crystal, symmetry, system, method, result
LiBrO3, Pnma, -, r2SCAN meta-GGA, computed band gap 4.67 eV
Bi6PoO12, R-3, "temperature: 900, bands: hse06, carriers: electrons, doping: 19", perturbation theory (r2SCAN), "electronic permittivity, as AMSET was given it 6.2"
Zn2GeSiAs4, I-4, -, r2SCAN meta-GGA, volume 22.0 Å³/atom
BaTeO3, R3c, -, "r2SCAN, for one domain at 0 K", size of the longitudinal piezoelectric coefficient d along c 2.7 pC/N
HgGe2Si2O7, P-1, -, HSE06 hybrid DFT, computed least direct gap 4.48 eV; computed band gap with spin-orbit coupling 4.30 eV; density 4.08 g/cm³; energy above competing phases 63 meV/atom
trimagnesium diarsenide, Fdd2, carriers: both, HSE06 hybrid DFT, "least vertical distance from the holes' band to the next, near its edge, in HSE06 0.07 eV; greater of the two carriers' density-of-states masses in HSE06 0.55 mₑ"
AlTiBO5, P21/c, no spin, r2SCAN+U, computed least direct gap 3.55 eV
AlCoB2O6, C2/c, -, r2SCAN+U, volume 7.5 Å³/atom